Calculated properties

tetragonal ordered Mg0.5Zn0.5Sc (space group No. 123) by OFR2 (remark: doubtful) -> avg. Fermi velocity vF 2.180 10⁵ m/s